Simulation summary

Crystal & Space group & Functional & Bulk modulus B0 [GPa] \\
\hline
N4SiSr4 & P-1 & DFT-r2SCAN & 76 \\
Au2Ge2Nd & I4/mmm & DFT-r2SCAN & 104 \\
Sn3Sb4 & R-3m & r2SCAN+rVV10 & 44 \\
BiGaTeO6 & P312 & r2SCAN+rVV10 & 155 \\
GeS5Sc7 & Cmcm & DFT-r2SCAN & 100 \\
Sn4Ti7 & Pm & DFT-r2SCAN & 102 \\
Rh3Bi2Se2 & C2/m & DFT-r2SCAN & 54 \\
Al3CZr5 & P63/mcm & DFT-r2SCAN & 109 \\
Ga3Nb2 & Fdd2 & DFT-r2SCAN & 157 \\
LiNd2RuO6 & P21/c & DFT-r2SCAN & 122 \\
Sc2Mg2Ti & I4/mmm & DFT-r2SCAN & 53 \\
BBeLiO3 & P-1 & r2SCAN+rVV10 & 108 \\
Zr5Sn2C3 & R-3m & DFT-r2SCAN & 149 \\
Al7AsO48Si16 & P1 & r2SCAN+rVV10 & 55 \\
RhBe & Pm-3m & DFT-r2SCAN & 225 \\
WC-type SeZr & - & r2SCAN+rVV10 & 130 \\
Al3C3Lu & P63/mmc & r2SCAN+rVV10 & 175 \\
As2P2S7 & P21/c & r2SCAN+rVV10 & 12 \\
Re4Ti5W & R-3m & DFT-r2SCAN & 230 \\
As2BaO8Sn & C2/m & DFT-r2SCAN & 58 \\
Hf3N8Zr5 & R-3m & DFT (LDA) & 290 \\
CsMg4P3 & P4/mmm & r2SCAN+rVV10 & 35 \\
double perovskite La2NaO6Ru & - & DFT-r2SCAN & 116 \\
NSe15V16 & Cm & DFT-r2SCAN & 86 \\
AlZn3Zr2 & R-3m & DFT-r2SCAN & 116 \\
As3V4 & C2/m & DFT-PBEsol & 170 \\
TlHo3Te2 & Immm & r2SCAN+rVV10 & 65 \\
orthorhombic Cu2GeSe3 & - & r2SCAN+rVV10 & 71 \\
tau4-Al3FeSi2 & Pbcn & DFT-r2SCAN & 126 \\
AlPd4Sb & Pnma & DFT-r2SCAN & 147 \\
Bi24NbSb7Te48 & P1 & r2SCAN+rVV10 & 25 \\
HfNb3N6 & P21/m & DFT-r2SCAN & 274 \\